First-principles data

We ran ωB97M-V//r2SCAN+rVV10 on AlMe2Cl adsorbed on fluorinated monoclinic HfO2(-111), with 18.3 F per nm² (coverage 0.76 per nm², intact) (remark: not checked against measurements; the surface is metastable, as it has a lower form; a bond of the surface opens) and found that its adsorption energy referenced to half a gas-phase [AlMe2Cl]2 molecule is -0.81 eV.
We ran transition-state theory on rev-vdW-DF2//r2SCAN+rVV10 on the reaction [C5H13O2Si]* + Ru(chd)(CO)3 → [C5H13O2Si]Ru(chd)(CO)2* + CO (Ru(chd)(CO)3 = tricarbonyl(1,3-cyclohexadiene)ruthenium) at a full inhibitor layer of trimethoxy(propyl)silane (bound by Si(nPr)(OMe)3 + H* → SiC5H13O2* + CH4O; 2.8 per nm²), less one molecule per cell, on OH-terminated amorphous SiO₂ (4.1 OH nm⁻²) (supercell area 1.45 nm², p_gas = 10 Pa) (remark: not checked against measurements; an unconfirmed saddle; one patch of a glass that a learned potential made; the separated products may be too high; the slab has a lower form; with estimated vibrations) and found that its common logarithm of the net per-site reaction rate in s⁻¹ at 150 °C, competition from other reactions ignored is -17.1, its common logarithm of the net per-site reaction rate in s⁻¹ at 250 °C, competition from other reactions ignored is -14.1 and its common logarithm of the net per-site reaction rate in s⁻¹ at 350 °C, competition from other reactions ignored is -12.1.
We ran RPBE ΔSCF on r2SCAN+rVV10 geometries on a Si atom (in H3NSi3; bonded to H and N, and to 3 Ir of the surface) of reacted trisilylamine (split into H3NSi3 (on Ir) and 6 × H (on Ir)) on clean Ir(111) (adsorbate coverage of 0.98 per nm²) (remark: not checked against measurements; other products may be lower) and found that its ΔE_B(Si 2p3/2) relative to Si bound to 3 H and N in gaseous SiH₃(NSi₂H₆), after adding the work function Φ of the adsorbate-free surface is -1.54 eV.
We ran r2SCAN with spin–orbit coupling on HgMg (No. 221) (r²SCAN geometry) and found that its G/A (ballistic) across (001) is 0.789 ×10¹⁵ S/m², its G/A (ballistic) across (110) is 0.860 ×10¹⁵ S/m² and its G/A (ballistic) across (111) is 0.900 ×10¹⁵ S/m².
When wurtzite Al0.67Sc0.33N with Y on 8.33% of the cation sites ((0001) film at -3% biaxial strain, one quasi-random Al28Sc16Y4N48 cell) is calculated with r2SCAN+rVV10, the mean Bader charge on Al atoms is 2.49 e, the mean Bader charge on Sc atoms is 1.86 e, the mean Bader charge on Y atoms is 1.94 e and the mean Bader charge on N atoms is -2.24 e.
We ran ωB97M-V//ωB97X-D3(BJ) on the gas-phase dissociative ionization e⁻ + Ti(C5Me5)(OMe)2 → Ti(OMe)2⁺ + C5Me5 + 2 e⁻ (remark: not checked against measurements) and found that its thermochemical onset at 0 K is 10.24 eV.
When the reaction SiH2SiH2* → 2 SiH2* on Si-terminated PtSi(011) (axes b < a < c) is calculated with harmonic transition-state theory on RPBE//rev-vdW-DF2, the base-10 logarithm of the forward reaction rate constant in s⁻¹ at 200 °C is -1.8, the base-10 logarithm of the forward reaction rate constant in s⁻¹ at 300 °C is 0.7, the base-10 logarithm of the forward reaction rate constant in s⁻¹ at 400 °C is 2.4 and the log₁₀(k_−1/s⁻¹), reverse step, per site with θ = 1 for each reacting adsorbate, T = 300 °C is 8.1.
When an O atom (neighbours Ga at 1.92 Å (which has 4 O), In at 2.15 Å (5 O), Ga at 2.18 Å (5 O), In at 2.19 Å (5 O); 2.5 Å from the defect) at an O vacancy (charge +2; the missing O was bonded to 1 In and 2 Ga; nearest metals In at 2.2 Å, Ga at 2.7 Å, Ga at 2.8 Å, In at 3.3 Å and Ga at 3.5 Å) in amorphous indium gallium zinc oxide with an atomic ratio of In:Ga:Zn = 1:4:1 is calculated with r2SCAN ΔSCF (remark: not checked against measurements; a learned potential made the glass; without the cell's charged background, about 0.2 eV higher per unit of positive charge), the E_B(O 1s) − ⟨E_B(O 1s, defect-free film)⟩ is 0.11 eV.
We ran PBEsol on perovskite SrHfO3 with 2 La for Sr and 1 Sr vacancy in 8 formula units (lowest arrangement found, stress-free, space group Pm, pseudocubic axes a ≤ b ≤ c, single domain at 0 K and fixed strain) (remark: not checked against measurements) and found that its large-signal permittivity along b over ±1 MV/cm is 31.5, its change in b-axis polarization from 0 to 1 MV/cm, for the stiffer sign of the field is 2.66 μC cm⁻², its stored energy density U under an electric field of 1 MV/cm in the less polarizable sense along b is 1.32 J/cm³, its induced dipole moment per unit volume at 1 MV/cm along the dielectrically softer sense of b is 2.74 μC cm⁻² and its b-axis energy storage density (ESD) at 1 MV/cm in the softer sense is 1.38 J/cm³.
When anatase TiO2 with 2 Sc for Ti and 1 O vacancy in 16 formula units (lowest arrangement found, stress-free) is calculated with r2SCAN+rVV10 (remark: this method missed its lab check; the rutile cell can't hold a distortion that may lower it; these methods wrongly put other TiO2 phases below rutile), the energy relative to rutile is 10.5 meV per formula unit.
When a Si atom (bonded to 3 H and Cl, and to O of the surface) of intact adsorbed SiH3Cl on amorphous Al2O3 with 7.2 OH per nm² (coverage 0.90 per nm²) is calculated with PBEsol ΔSCF on r2SCAN+rVV10 geometries (remark: not checked against measurements; one small patch, and a learned potential made the glass; the surface is metastable, as it has a lower form; a bond of the surface opens), the Si 2p3/2 binding energy shift relative to Si bonded to 3 H and Cl in gas-phase SiH₃Cl is -1.63 eV.
When a titanium atom occupying a carbon lattice site (Ti_{C}) in 4H-silicon carbide (4H phase, off-center Ti_C(h) in the +2 charge state, akin to a vacancy-interstitial complex, without electron-phonon scattering, orientationally averaged) is calculated with PBEsol (partly with r2SCAN force constants) + T-matrix and Boltzmann transport (remark: the same calculation in r2SCAN missed its lab check on dopants that give free carriers; the defect's scattering is probably a little low; from a small supercell, whose images affect the defect strongly), the critical defect concentration for a 10% drop in κ_L at 300 K is 1.9e+18 cm^-3 and the critical defect concentration for a 50% drop in κ_L at 300 K is 3.3e+19 cm^-3.
When a metal-ferroelectric-metal stack of (111)-oriented Pca2_1 Hf₀.₅Zr₀.₅O₂ and Rh(111) electrodes at zero bias (6 cation planes thick, ordered alloy, fcc Rh strained to fit the film, abrupt single-domain model, polarization counted from cubic fluorite, polarized from bottom to top, with one O vacancy in the outermost layer at the bottom interface, one per 45 Å², neutral cell) is calculated with r2SCAN+rVV10 (remark: not checked against measurements), the vacancy formation energy E_f (O₂ reference at 0 K, no correction) is 3.20 eV, the number of electrons accepted from the defect by the atoms of the bottom electrode itself, from Bader charge analysis is 0.88 and the defect-to-top-electrode electron transfer (Bader, electrode atoms only) is 0.02.
We ran RPBE on SiH₃Cl on clean Ru(0001) (coverage 0.99 per nm², reacted: split into SiCl (on Ru) and 3 × H (on Ru), 3 Si-H bonds opened) and found that its shortest Si_ads–Ru_surf bond distance is 2.36 Å.
When a free-standing 0.4 nm thick (110) film of Rh (Fm-3m) (3 atomic layers, 300 K, current along [1-10]) is calculated with RPBE on rescaled r2SCAN geometries (remark: not checked against measurements; functionals differ widely on its moments), the ballistic conductance per unit width is 9.12 G₀/nm, the ballistic conductance per unit cross-sectional area is 1.73 ×10¹⁵ S/m², the Sharvin conductance per unit area relative to the bulk value is 0.765, the ratio of electrical conductivity to that of the bulk for a common constant relaxation time is 0.631 and the G↑/(G↑ + G↓) in the ballistic limit (↑ = majority spin) is 55 %.
We ran rev-vdW-DF2 on a 2-atom Ni cluster on Si(111), with one CH3 on each top Si atom (lowest form found, unreacted with the surface) (remark: the same calculation in r2SCAN+rVV10 missed its lab check; an atom lies within the surface; may include a change of the surface itself; includes the cost of raising sunken adatoms to the surface) and found that its per-atom dissociation energy of the supported cluster into isolated adatoms is -0.70 eV and its energy to remove one atom from the cluster as an isolated adatom is -1.40 eV.